Task: estimate the PET-MAD-S 1.6 (machine-learned potential) result for a (100) slab of Nb3Al2 (P4/mbm) (thickness t = 17.4 Å).
Answer: surface energy γ 2.61 J m-2

Q: What does HSE06 hybrid DFT give for a (001) slab of α-PbCl2-type MnF2 (thickness t = 13.7 Å) (remark: not the ground state; doubtful: the cells may differ in a second way, such as a distortion that only some of them made, so their differences needn't come from the stated change)?
A: The surface energy γ is 0.13 J m-2.

Q: What does MACE-MPA-0 (machine-learned potential) give for a (001) slab of ZrCoGe (Pnma) (thickness t = 10.7 Å)?
A: The surface energy γ is 2.24 J m-2.

Task: estimate the HISS result for a (10-11) slab of TiAg2 (P6/mmm) (thickness t = 11.1 Å) (remark: doubtful: it includes the strain energy of another functional's geometry).
Answer: surface energy γ 1.13 J m-2